Simulation summary

Crystal, Symmetry, System, Functional, Remark, Result
bixbyite indium oxide, -, "carbon substituting for oxygen complexed with nitrogen substituting for oxygen, charge +3, C1 symmetry, local vibrational mode: the 3rd highest of 7", RPBE at r2SCAN's lattice, "its lab check passed, but had no case like this", harmonic vibrational frequency 969 1/cm
surface-bound Ru(c-C(CH₂CH₃)CCHCHCH) on Ru (101̄5), -, -, optB88-vdW//rev-vdW-DF2, the same calculation in rev-vdW-DF2 missed its lab check, formation energy w.r.t. Ru(s) + CH₄(g) + H₂(g) 5.19 eV
4H-SiC, P63mc, "N on C's site, 4H polytype, hexagonal (h) C site, charge +1, no free-carrier scattering, 1e20 defects/cm³, averaged over directions", r2SCAN + T-matrix and Boltzmann transport, this method missed its lab check on dopants that give free carriers, lattice thermal conductivity at room temperature with defect scattering from the mass difference only 428 W m-1 K-1
"TiF4 adsorbed on hydroxylated anatase TiO2(001), with 4.7 terminal OH per nm²", -, "coverage 0.78 per nm², intact", ωB97M-V//r2SCAN+rVV10, "not checked against measurements; partly dissociated, with a bond stretched by over 18%; the real surface's reconstruction is left out", "energy of adsorption, negative when adsorption is favorable -1.45 eV"
α-quartz SiO2, P3221, "Mg on Si's site next to Sn on Si's site, net spin 1 μB at charge +1 and 0 μB at charge 0", HISS, it has rearranged away from the named sites; the same atoms are lower as another defect, ΔQ (+1/0) 4.46 amu^½ Å; maximum atomic displacement between charge states +1 and 0 0.54 Å
the gas-phase reaction TiF4(OMe2) → TiF4 + Me2O, -, -, PBE0-D3(BJ), -, Ti-O bond distance to the departing ligand in the reactant complex 2.263 Å; total WMBO to the leaving ligand 0.21; relaxed bond force constant k_relaxed for the bond that dissociates 58 N/m; Bader fragment charge of the leaving ligand before dissociation 0.07 e; electronic dissociation energy with fragments kept at their geometries in the reactant 95 kJ mol⁻¹
gas-phase dissociative ionization e⁻ + Al(iPr)Cl → Al(iPr)⁺ + Cl + 2 e⁻, -, -, B2GP-PLYP-D3(BJ)//ωB97X-D3(BJ), not checked against measurements, thermochemical onset at 0 K 10.82 eV
wurtzite GaN with B on 4.17% of the cation sites, -, "(0001) film at +2% biaxial strain, one quasi-random Ga46B2N48 cell, lowest unconstrained path found for polarization reversal in 48 formula units", HSE06 on r2SCAN+rVV10 geometries, -, calculated energy gap (at the transition state) 3.00 eV